Calculations on Nb$_{3}$IrSi$_{4}$ (space group Pm, No. 6) with PET-OMat-S (machine-learned potential) yield a softest optical mode frequency at q = 0 (negative if unstable) of 64.57 cm^-1.